{"compound": "LaGdAc2O6", "space_group": "C2/m, no. 12", "method": "DFT-r2SCAN", "ΔHf [eV atom⁻¹]": -3.62}
{"compound": "Th2RuPtPb", "space_group": "Pmc21", "method": "DFT-r2SCAN", "ΔHf [eV atom⁻¹]": -0.82}
{"compound": "InGaO3 II", "method": "vdW-DF-cx", "ΔHf [eV atom⁻¹]": -1.82}
{"compound": "half-Heusler yttrium palladium bismuthide", "method": "r2SCAN+rVV10", "ΔHf [eV atom⁻¹]": -1.05}
{"compound": "monoclinic NbTe2", "space_group": "C2/m", "method": "r2SCAN+D4", "ΔHf [eV atom⁻¹]": -0.55}
{"compound": "YAuSb", "space_group": "F-43m, no. 216", "method": "r2SCAN+rVV10", "ΔHf [eV atom⁻¹]": -0.80}
{"compound": "Ir3Pt", "space_group": "R-3m, no. 166", "method": "DFT-r2SCAN", "ΔHf [eV atom⁻¹]": 0.04}
{"compound": "CoTeI", "space_group": "Pmmn, no. 59", "method": "r2SCAN+rVV10", "ΔHf [eV atom⁻¹]": -0.14}
{"compound": "Be3HCO3(OH)", "space_group": "Pm, no. 6", "method": "DFT-r2SCAN", "ΔHf [eV atom⁻¹]": -2.02}
{"compound": "TiNiSi-type LaPdSn", "method": "r2SCAN+rVV10", "ΔHf [eV atom⁻¹]": -0.99}
{"compound": "Zn4B6O12S", "space_group": "I-43m", "method": "r2SCAN+rVV10", "ΔHf [eV atom⁻¹]": -2.30}
{"compound": "Mg2Pt2SnSi", "space_group": "Pmc21, no. 26", "method": "DFT-r2SCAN", "ΔHf [eV atom⁻¹]": -0.68}